{"compound": "Cl/Si(111) with one Cl atop every surface Si atom", "system": "recoil ejection of SiCl from the surface, kick 25° from the outward normal at a random open azimuth to the group SiCl as a whole, which has 3 Si-Si bonds to the surface and whose Si lies 2.06 Å below the highest atom, 1.15 nm² cell at 0 K", "method": "DFT-r2SCAN", "remark": "this method missed its lab check on differences between elements' cohesive energies", "single-point removal energy of neutral SiCl with no geometry optimization [eV]": 6.14}